DFT results

Task: estimate the DFT-PBEsol result for orthorhombic VCoNi [Imm2] (remark: doubtful: the cell and its end members may not have kept one structure).
Answer: enthalpy of mixing ΔH_mix from the Immm end members VNi2 and VCo2 14.9 meV atom⁻¹